With TPSS, we obtain for TaTiC₂ (C2/m) (+2.25% [001] uniaxial strain) an average DOS within approximately ±0.2 eV of the Fermi level of 0.292 states/eV per atom.
With PBE, we obtain for TaTiSi₄ (F222) an average DOS within approximately ±0.2 eV of the Fermi level of 0.247 states/eV per atom.
With LDA, we obtain for Bi₂GaIn (P4̄m2) (remark: doubtful) an average DOS within approximately ±0.2 eV of the Fermi level of 0.087 states/eV per atom.
Calculations on L12 Fe3Pt (Pm-3m) (+1% biaxial strain in the (001) plane) with PBE yield an average DOS within approximately ±0.2 eV of the Fermi level of 1.067 states/eV per atom, an average Fermi velocity of 2.896 10⁵ m/s, a spin polarization around the Fermi energy of -64.71 %, a largest atomic spin magnetic moment of 2.703 Bohr magnetons, an E(ε) − E(0) of 0.125 meV atom⁻¹ and a mean in-plane normal stress in the tension-positive convention of 0.200 GPa. When unstrained Fe3Pt (Cu3Au type, Pm-3m) is measured, the ordered moment is 2.7 μB (for Fe, 4.2 K, atomically ordered).
With PBEsol, we obtain for Zn₄Mn₃Fe (P4/mmm) (biaxially strained by +1% in the (001) plane) an average DOS within approximately ±0.2 eV of the Fermi level of 0.625 states/eV per atom, a spin polarization around the Fermi energy of -37.75 %, a largest atomic spin magnetic moment of 2.739 Bohr magnetons, an E(ε) − E(0) of 0.850 meV atom⁻¹ and a mean in-plane normal stress in the tension-positive convention of 1.058 GPa.
With PBE, we obtain for a two-dimensional (2D) nanosheet of ReSeS an average DOS within approximately ±0.2 eV of the Fermi level of 0.749 states/eV per atom.
With PBE, we obtain for GeSiCSn (Cm) (biaxially strained by +1.5% in the (100) plane) an average DOS within approximately ±0.2 eV of the Fermi level of 0.302 states/eV per atom, an E(ε) − E(0) of 3.072 meV atom⁻¹ and a mean in-plane normal stress in the tension-positive convention of 1.743 GPa.
With r²SCAN, we obtain for CoN₂ (P3̄m1) an average DOS within approximately ±0.2 eV of the Fermi level of 0.829 states/eV per atom and an average Fermi velocity of 3.348 10⁵ m/s.
Calculations on LaZr3Si4 (Pm) (-2.25% biaxial strain in the (001) plane, other dimensions held) with PBEsol yield an average DOS within approximately ±0.2 eV of the Fermi level of 0.426 states/eV per atom.
With PBEsol, we obtain for Mo₂W (P3̄m1) (biaxially strained by +1.2% in the (0001) plane) an average DOS within approximately ±0.2 eV of the Fermi level of 0.572 states/eV per atom, an average Fermi velocity of 7.358 10⁵ m/s, an E(ε) − E(0) of 5.894 meV atom⁻¹ and a mean in-plane normal stress in the tension-positive convention of 5.381 GPa.
With PBE, we obtain for NbTa₂Si₆ (C222) (+2.4% [010] uniaxial strain) an average DOS within approximately ±0.2 eV of the Fermi level of 0.337 states/eV per atom, an E(ε) − E(0) of 8.118 meV atom⁻¹ and a σ_uniaxial (tensile > 0) of 7.183 GPa.
With MS2, we obtain for ZnMg₃Se₄ (Pm3̄m) (remark: doubtful) an average DOS within approximately ±0.2 eV of the Fermi level of 0.036 states/eV per atom.